{"compound": "Ga2SbAs", "space_group": "Pmn21", "method": "PET-OMat-S (machine-learned potential)", "cell volume per atom [Å³/atom]": 26.8}
{"compound": "ordered Ta₀.₅Nb₀.₅N", "space_group": "P6̄", "method": "MACE-MPA-0 (machine-learned potential)", "ΔHf [eV atom⁻¹]": -1.00}
{"compound": "tetragonal PdF₂", "method": "LDA", "lowest zone-center optical phonon frequency (negative if imaginary) [cm^-1]": 48.59}
{"compound": "ordered In₀.₅Al₀.₅Sb", "space_group": "R3m", "system": "cell parameters taken from GaAlSb₂", "method": "PET-OMat-S (machine-learned potential)", "c44 [GPa]": 14.13, "Poisson's ratio (Voigt–Reuss–Hill average)": 0.375, "polycrystalline P-wave velocity [km/s]": 4.089, "transverse wave speed cT in a polycrystalline solid [km/s]": 1.829, "θD from elastic constants [K]": 197.4}